Simulation summary

non-crystalline In-Zn oxide of metal composition In:Zn = 2:1, metal atom (of those within 4 Å) whose 1s level changes most at an O vacancy (charge +2) / LAK ΔSCF on r²SCAN geometries (remark: not checked against measurements; a learned potential made the glass; some sites aren't minima in HSE06; some sites include a lasting rearrangement of the glass) / scatter (1σ) of the core-level In 3d binding-energy shift (over 24 sites where that is In): 0.23 eV
amorphous oxide with a metal composition of In:Ga:Zn = 3:1:1, nearest metal to an H on metal at an O vacancy holding two H (charge +2) / r²SCAN ΔSCF (remark: not checked against measurements; a learned potential made the glass) / scatter (1σ) of the core-level In 3d binding-energy shift (over 4 sites where that is In): 0.24 eV
amorphous In-Ga oxide (In:Ga = 1:2), metal with a share of the trapped electrons at an O vacancy holding one H (charge -1; with two electrons trapped on metals) / r²SCAN ΔSCF (remark: not checked against measurements; a learned potential made the glass; some sites may ionize in a larger cell; some sites aren't minima in HSE06; some sites include a lasting rearrangement of the glass; most sites are probably less stable than at charge +1) / scatter (1σ) of the core-level In 3d binding-energy shift (over 28 sites where that is In): 0.27 eV
amorphous In-Ga-Zn oxide (In:Ga:Zn = 2:1:1), nearest metal to an H on metal at an O vacancy holding one H (charge -1; with two electrons trapped on metals) / HSE06 ΔSCF on r²SCAN geometries (remark: not checked against measurements; a learned potential made the glass; most sites may ionize in a larger cell; some sites include a lasting rearrangement of the glass; most sites are probably less stable than at charge +1) / scatter (1σ) of the core-level In 3d binding-energy shift (over 10 sites where that is In): 0.21 eV / scatter (1σ) of the core-level Zn 2p binding-energy shift (over 13 sites where that is Zn): 0.29 eV